Computed values

Ca2Mg7 (10-11) (space group R-3m, No. 166) was studied in r2SCAN, where its surface formation energy equals 0.73 J m-2.

Within r2SCAN, Gd3CuO6 (131) (space group Cmc21, No. 36) (remark: may be polar) is found to have a surface formation energy of 1.14 J m-2.

Within r2SCAN, the (100) surface of Mg8Hg7CdZn16S32 (space group P-42m) is found to have a surface formation energy of 0.59 J m-2.

Within r2SCAN, the (110) surface of Cu2HgSiS4 (space group Pmn21) is found to have a surface formation energy of 0.26 J m-2.

Within r2SCAN, NiRh3 (20-21) (space group P63/mmc, No. 194) is found to have a surface formation energy of 2.28 J m-2.

Hf2AlN MAX phase (10-10) was studied in PBEsol, where its surface formation energy equals 1.85 J m-2.

Within r2SCAN, the (110) surface of La2Mo3O12 (space group C2/c) is found to have a surface formation energy of 0.47 J m-2.

NiAs-type AlAs (10-11) (space group P63/mmc, No. 194) was studied in r2SCAN, where its surface formation energy equals 0.45 J m-2.